Computed values

We ran DFT (r2SCAN) on Ga4LaSr2 in #71 and found that its absorption of a small sphere in water (400 to 700 nm) is 19 μm²/μm³ and its absorption of a small sphere in water (700 to 1350 nm) is 6.1 μm²/μm³. We ran DFT (r2SCAN) on BaZn3Al2 in Cmcm and found that its absorption of a small sphere in water (400 to 700 nm) is 11 μm²/μm³ and its absorption of a small sphere in water (700 to 1350 nm) is 3.4 μm²/μm³. We ran DFT (r2SCAN) on LiPd6Si4 in #187 and found that its absorption of a small sphere in water (400 to 700 nm) is 16 μm²/μm³ and its absorption of a small sphere in water (700 to 1350 nm) is 5.6 μm²/μm³. When CoGa10La2 in #139 is calculated with DFT (r2SCAN), the absorption of a small sphere in water (400 to 700 nm) is 12 μm²/μm³ and the absorption of a small sphere in water (700 to 1350 nm) is 3.7 μm²/μm³. When Hf4Mn in #87 is calculated with DFT (r2SCAN), the absorption of a small sphere in water (400 to 700 nm) is 11 μm²/μm³ and the absorption of a small sphere in water (700 to 1350 nm) is 5.4 μm²/μm³. We ran r2SCAN+rVV10 on LaYGeSe in R3m and found that its absorption of a small sphere in water (400 to 700 nm) is 14 μm²/μm³ and its absorption of a small sphere in water (700 to 1350 nm) is 6.7 μm²/μm³. When PtRh3Sc4 in #166 is calculated with DFT (r2SCAN), the absorption of a small sphere in water (400 to 700 nm) is 23 μm²/μm³ and the absorption of a small sphere in water (700 to 1350 nm) is 6.7 μm²/μm³. When N2SnTi3 in #194 is calculated with DFT (r2SCAN), the absorption of a small sphere in water (400 to 700 nm) is 19 μm²/μm³ and the absorption of a small sphere in water (700 to 1350 nm) is 3.8 μm²/μm³. We ran DFT (r2SCAN) on AlRu2Ti in #123 and found that its absorption of a small sphere in water (400 to 700 nm) is 7.4 μm²/μm³ and its absorption of a small sphere in water (700 to 1350 nm) is 6.9 μm²/μm³. We ran r2SCAN+rVV10 on ClSc in #166 and found that its absorption of a small sphere in water (400 to 700 nm) is 22 μm²/μm³ and its absorption of a small sphere in water (700 to 1350 nm) is 5.9 μm²/μm³. When Mg2ScZr in #123 is calculated with DFT (r2SCAN), the absorption of a small sphere in water (400 to 700 nm) is 18 μm²/μm³ and the absorption of a small sphere in water (700 to 1350 nm) is 4.8 μm²/μm³. We ran DFT (r2SCAN) on Au2Mg8Sn in #8 and found that its absorption of a small sphere in water (400 to 700 nm) is 11 μm²/μm³ and its absorption of a small sphere in water (700 to 1350 nm) is 3.6 μm²/μm³. When PdSiSrZn2 in #44 is calculated with DFT (r2SCAN), the absorption of a small sphere in water (400 to 700 nm) is 23 μm²/μm³ and the absorption of a small sphere in water (700 to 1350 nm) is 5.7 μm²/μm³. When Sr3Cu4Ge4 in Immm is calculated with DFT (r2SCAN), the absorption of a small sphere in water (400 to 700 nm) is 23 μm²/μm³ and the absorption of a small sphere in water (700 to 1350 nm) is 9.3 μm²/μm³. When MoTa3W in #12 is calculated with DFT (r2SCAN), the absorption of a small sphere in water (400 to 700 nm) is 12 μm²/μm³ and the absorption of a small sphere in water (700 to 1350 nm) is 5.0 μm²/μm³. We ran DFT (r2SCAN) on Zr2IrP in P21/m and found that its absorption of a small sphere in water (400 to 700 nm) is 12 μm²/μm³ and its absorption of a small sphere in water (700 to 1350 nm) is 5.7 μm²/μm³. When La2Ni2Zn in Cmmm is calculated with DFT (r2SCAN), the absorption of a small sphere in water (400 to 700 nm) is 18 μm²/μm³ and the absorption of a small sphere in water (700 to 1350 nm) is 4.8 μm²/μm³. We ran DFT (r2SCAN) on Y2Rh5Zn2In in P4/mbm and found that its absorption of a small sphere in water (400 to 700 nm) is 19 μm²/μm³ and its absorption of a small sphere in water (700 to 1350 nm) is 5.2 μm²/μm³. We ran DFT (r2SCAN) on Mo2TaW5 in #55 and found that its absorption of a small sphere in water (400 to 700 nm) is 11 μm²/μm³ and its absorption of a small sphere in water (700 to 1350 nm) is 4.4 μm²/μm³. We ran r2SCAN+rVV10 on Sb2ScY in #59 and found that its absorption of a small sphere in water (400 to 700 nm) is 13 μm²/μm³ and its absorption of a small sphere in water (700 to 1350 nm) is 4.4 μm²/μm³. We ran DFT (r2SCAN) on BiIn5La6 in #71 and found that its absorption of a small sphere in water (400 to 700 nm) is 19 μm²/μm³ and its absorption of a small sphere in water (700 to 1350 nm) is 5.5 μm²/μm³. We ran DFT (r2SCAN) on B6Nb2Ta2Ti in #65 and found that its absorption of a small sphere in water (400 to 700 nm) is 13 μm²/μm³ and its absorption of a small sphere in water (700 to 1350 nm) is 4.9 μm²/μm³. We ran DFT (r2SCAN) on Ag2Pd5Ti in #139 and found that its absorption of a small sphere in water (400 to 700 nm) is 11 μm²/μm³ and its absorption of a small sphere in water (700 to 1350 nm) is 3.2 μm²/μm³. We ran DFT (r2SCAN) on Al3Ir2NiScTi2 in #38 and found that its absorption of a small sphere in water (400 to 700 nm) is 12 μm²/μm³ and its absorption of a small sphere in water (700 to 1350 nm) is 3.1 μm²/μm³. We ran DFT (r2SCAN) on Ca2Pd8PtSr in #166 and found that its absorption of a small sphere in water (400 to 700 nm) is 20 μm²/μm³ and its absorption of a small sphere in water (700 to 1350 nm) is 4.9 μm²/μm³. We ran DFT (r2SCAN) on CaCo2Si4Y in #38 and found that its absorption of a small sphere in water (400 to 700 nm) is 18 μm²/μm³ and its absorption of a small sphere in water (700 to 1350 nm) is 8.6 μm²/μm³. When Cu10HfSr in #47 is calculated with DFT (r2SCAN), the absorption of a small sphere in water (400 to 700 nm) is 25 μm²/μm³ and the absorption of a small sphere in water (700 to 1350 nm) is 3.7 μm²/μm³. We ran DFT (r2SCAN) on Au4Sb in #74 and found that its absorption of a small sphere in water (400 to 700 nm) is 14 μm²/μm³ and its absorption of a small sphere in water (700 to 1350 nm) is 3.8 μm²/μm³. When Co8Sc in #139 is calculated with DFT (r2SCAN), the absorption of a small sphere in water (400 to 700 nm) is 13 μm²/μm³ and the absorption of a small sphere in water (700 to 1350 nm) is 3.7 μm²/μm³. We ran DFT (r2SCAN) on Ir5Rh in #65 and found that its absorption of a small sphere in water (400 to 700 nm) is 6.7 μm²/μm³ and its absorption of a small sphere in water (700 to 1350 nm) is 1.8 μm²/μm³. We ran DFT (r2SCAN) on CrTaTi in #74 and found that its absorption of a small sphere in water (400 to 700 nm) is 11 μm²/μm³ and its absorption of a small sphere in water (700 to 1350 nm) is 3.3 μm²/μm³. We ran DFT (r2SCAN) on FeNi2Zn in #65 and found that its absorption of a small sphere in water (400 to 700 nm) is 14 μm²/μm³ and its absorption of a small sphere in water (700 to 1350 nm) is 6.1 μm²/μm³.